First-principles data

CaY4 (I4/m); PET-OMAD-S (machine-learned potential); bulk modulus 32 GPa
HfCu₂Si₂ (#139); SevenNet-0 (machine-learned potential); bulk modulus 138 GPa
Ti3Ta3C4Si2 (P3m1); DFT-PBEsol; bulk modulus 225 GPa
InGa₅N₃As₃ (#156); DFT-PBEsol; bulk modulus 91 GPa
Ca2PdGe (Amm2); PET-MAD-S 1.6 (machine-learned potential); bulk modulus 48 GPa
Tl₂SnMg₂Te₄ (#12); DFT-PBEsol; bulk modulus 25 GPa
TiRu₂Sb (#123); DFT-PBEsol; bulk modulus 220 GPa
WMo3N4 (Pmm2); DFT-PBEsol; bulk modulus 381 GPa
RbCdIrIBr3Cl2 (P1); PET-MAD-S 1.6 (machine-learned potential); bulk modulus 16 GPa
NaGeP (#160); SevenNet-l3i5+D3(BJ) (machine-learned potential); bulk modulus 47 GPa
Ta₃VCr₈ (#115); PET-OMat-S (machine-learned potential); bulk modulus 236 GPa
HgZn2S2Te (P3m1); PET-MAD-S 1.6 (machine-learned potential); bulk modulus 57 GPa
BaPdO₃ (#186); DFT-PBEsol; bulk modulus 69 GPa
NbW₅ (#164); SevenNet-l3i5 (machine-learned potential); bulk modulus 295 GPa
CaAl₂La (#225); DFT-PBEsol; bulk modulus 48 GPa
Ca2Li3 (P-3m1); DFT-PBEsol; bulk modulus 14 GPa
Zn₂Si₂PSb₃ (#5); MACE-MPA-0 (machine-learned potential); bulk modulus 57 GPa
RbNaTeBr4Cl2 (C2); HSE12; bulk modulus 9 GPa
Al4PAsSb2 (R3m); DFT-PBEsol; bulk modulus 63 GPa
CaYLiS₃ (#12); DFT-PBEsol; bulk modulus 62 GPa
CuZn₅ (#155); DFT-PBEsol; bulk modulus 111 GPa
BaLaAgS3 (Cmcm); DFT-PBEsol; bulk modulus 50 GPa
Y₂SiAlC (#123); DFT-PBEsol; bulk modulus 103 GPa
Ti2Si3C5 (I-4m2); MACE-MPA-0 (machine-learned potential); bulk modulus 172 GPa
InAl₃As₃Sb (#156); DFT-PBEsol; bulk modulus 62 GPa
MoIrZn (P4mm); PET-OMAD-S (machine-learned potential); bulk modulus 201 GPa
Cs₂Rb₂KNa₃S₄ (#42); MACE-MPA-0+D3(BJ) (machine-learned potential); bulk modulus 21 GPa
Cu₃SbTeS₃ (#160); SevenNet-0 (machine-learned potential); bulk modulus 57 GPa
La2S2HF (P-6m2); DFT-PBEsol; bulk modulus 91 GPa
Cs₂KInBr₃Cl (#6); PET-OMAD-S (machine-learned potential); bulk modulus 14 GPa
NiZnGe (Imma); PET-OMat-S (machine-learned potential); bulk modulus 100 GPa
RhNi₂Ag₃ (#123); MACE-MPA-0 (machine-learned potential); bulk modulus 120 GPa